{"compound": "1st TS of Si-O scission in SiO2 wet etching (etchant HF, water solvent, cluster model Si(OH)3-OSiH3)", "system": "1 further explicit water, etchant at 1 mol/L, associative path; at this point: Si-F forms and 2 H transfers", "method": "ωB97M-V/SMD//B3LYP-D4", "Wiberg bond index of the Si–O bond to the leaving group": 0.62, "intrinsic atomic orbital (IAO) charge on the Si center [e]": 1.91, "intrinsic atomic orbital (IAO) charge of the departing oxygen [e]": -1.04, "Si-F WBO (bond being formed)": 0.29}
{"compound": "gas-phase conversion of ScBr3 to Sc(HCOO)Br2 via protonolysis by HCOOH with release of HBr", "method": "ωB97M-V//ωB97X-D3(BJ)", "remark": "this method missed its lab check on transition metals' reaction enthalpies", "reaction enthalpy ΔHr (298 K) [kJ mol⁻¹]": -58.8, "ΔGr at 1 bar and 100 °C [kJ mol⁻¹]": -50.7, "ΔGr at 1 bar and 200 °C [kJ mol⁻¹]": -48.8, "ΔGr at 1 bar and 300 °C [kJ mol⁻¹]": -47.0, "ΔGr at 1 bar and 400 °C [kJ mol⁻¹]": -45.4}
{"compound": "RhSi", "space_group": "P2_13, no. 198", "system": "vacancy on the silicon sublattice (V_Si)", "method": "r2SCAN + defect scattering theory", "remark": "not checked against measurements; only the initial slope, as a whole at.% may add far less; may not be converged with the cell's size", "specific residual resistivity (dilute limit) [μΩ cm per at.%]": 568}
{"compound": "bond cleavage in gaseous SnF(OH)⁻ yielding Sn(OH)⁻ and a neutral F atom", "method": "ωB97M-V//ωB97X-D3(BJ)", "remark": "not checked against measurements", "energy of dissociation at 0 K [eV]": 5.28}
{"compound": "CH3CH(C)NCHCNC(ads) on Ni(111)", "method": "rev-vdW-DF2", "remark": "this method missed its lab check", "energy of formation from CH4(g), NH3(g) and H2(g) [eV]": 8.14}
{"compound": "gaseous Zn(NH2)2", "system": "name: diamidozinc", "method": "CCSD(T)//ωB97X-D3(BJ)", "remark": "not checked against measurements", "vertical ionisation energy (VIE) [eV]": 9.31, "adiabatic ionization energy [eV]": 8.81}
{"compound": "non-crystalline TiO2 with 4.1 surface OH groups per square nanometer", "system": "MoCl5 adsorbed on a full inhibitor layer of acetic acid (bound by AcOH + OH* → C2H3O2* + H2O; 4.1 per nm²), less one molecule per cell,, in-plane cell area 1.46 nm², pressure of the gas 10 Pa", "method": "transition-state theory on optB88-vdW//r2SCAN+rVV10", "remark": "not checked against measurements; one patch of a glass that a learned potential made; with estimated vibrations", "log10(θ) at adsorption-desorption equilibrium for the intact molecule, 400 °C, reactions ignored": -5.8}
{"compound": "CHNH* decomposition to HCN* + H* on the Si termination of C49-TiSi2(021) in the a < c < b cell setting", "method": "rev-vdW-DF2", "remark": "not checked against measurements", "ΔE of reaction with adsorbates at infinite separation [eV]": -0.19}